Mg4Co5Te3O18 in C2/c
functional: r2SCAN+U
enthalpy of formation: -1.8 eV/atom

TlTiSbO6 in P312
functional: r²SCAN
electric field gradient (EFG) Vzz at thallium nuclei: -0.33 ×10²¹ V/m²
Tl quadrupolar asymmetry parameter ηQ: 0.00
electric field gradient (EFG) Vzz at titanium nuclei: 2.30 ×10²¹ V/m²
Ti quadrupolar asymmetry parameter ηQ: 0.00
unsigned quadrupole coupling constant (QCC) of Ti: 13.8 MHz
highest-frequency Ti NQR line: 2.95 MHz

Y-Ru-Zn compound Y3RuZn8 in R3m
functional: r²SCAN
unscreened free-carrier plasma energy ħω_p: 2.77 eV
minimum unscreened ħω_p over polarizations: 2.26 eV
lowest-energy plasmon: 13.86 eV
localized surface plasmon resonance quality factor −ε1/ε2 at 633 nm: 0.12
percentage of solar radiation absorbed by an opaque slab: 42 %
VLT (10 nm film): 23 %

Mg-Ag-In compound Mg14AgIn in P4/mmm
functional: r²SCAN
imaginary part of the dielectric constant due to interband transitions at 0.5 eV: 149
imaginary part of the dielectric constant due to interband transitions at 0.75 eV: 87
imaginary part of the dielectric constant due to interband transitions at 1 eV: 47
imaginary part of the dielectric constant due to interband transitions at 1.25 eV: 29
imaginary part of the dielectric constant due to interband transitions at 1.5 eV: 24
imaginary part of the dielectric constant due to interband transitions at 2 eV: 8.9

sulphotsumoite (Bi3Te2S)
functional: r2SCAN+rVV10
plasma frequency ωp: 0.47 eV
root-mean-square Fermi velocity: 2.88 ×10⁵ m/s
bulk resistivity × electron mean free path: 740 ×10⁻¹⁶ Ω m²
ħω_p,min: 0.32 eV
largest intraband plasma frequency: 0.53 eV
ρλ product along the best axis: 588 ×10⁻¹⁶ Ω m²

ZnAlON in Pca21
functional: r²SCAN
electronic band gap at the r2SCAN level without SOC: 1.84 eV

tavorite LiMn(PO4)F
functional: r2SCAN+U
calculated band gap Eg: 1.5 eV

BaMg6Zn2 in P4/mmm
functional: r²SCAN
NN Zn–Zn separation: 2.65 Å
dNN(Mg–Zn): 2.84 Å
NN Mg–Mg separation: 3.14 Å
dNN(Ba–Zn): 3.56 Å

CuC4N10H10Cl2 in P-1
functional: r2SCAN+rVV10
θCW: -0.75 K

bixbyite In2O3 in Ia-3
functional: r²SCAN
B/G ratio: 2.62
longitudinal speed of sound: 6.02 km/s
transverse elastic wave velocity vt: 3.03 km/s
average elastic wave velocity vm: 3.39 km/s
Debye temperature (ΘD): 429 K
minimum lattice thermal conductivity: 1.2 W/m·K

BaCu8Mg2V6O26 in Pm
functional: r2SCAN+U
electric field gradient (EFG) Vzz at barium nuclei: -3.80 ×10²¹ V/m²
Ba quadrupolar asymmetry parameter ηQ: 0.12
unsigned quadrupole coupling constant (QCC) of Ba: 21.7 MHz
highest-frequency Ba NQR line: 10.9 MHz

La-Zn-Sn compound La5ZnSn3 in P63/mcm
functional: r²SCAN
density of states at the Fermi level with spin-orbit coupling: 0.75 per eV per atom